First-principles data

Task: estimate the GGA-PBEsol result for SnKI2Br in Amm2.
Answer: cell volume per atom 44.1 Å^3/atom

Task: estimate the r2SCAN+rVV10 result for GaAlAsP in Pmm2 ((010) biaxial strain, ε = +1.2%).
Answer: cell volume per atom 21.8 Å^3/atom